Computed values

AlBaFO₄Sr₂ (space group I4/mcm) / hybrid DFT (HSE06) / theoretical least direct gap 6.21 eV
BeF₈K₆MoO₃ (space group P3m1) / DFT (r2SCAN) / theoretical least direct gap 4.52 eV
CrO₃V (space group P2₁/m) / r2SCAN+U / theoretical least direct gap 0.95 eV
K6BeMoO4F6 (space group R3m) / hybrid DFT (HSE06) / theoretical least direct gap 6.57 eV
BaCaO₄Si (space group I-4) / hybrid DFT (HSE06) / theoretical least direct gap 5.91 eV
Ag₆ClF₃Mo₂O₇ (space group P3m1) / hybrid DFT (HSE06) / theoretical least direct gap 3.59 eV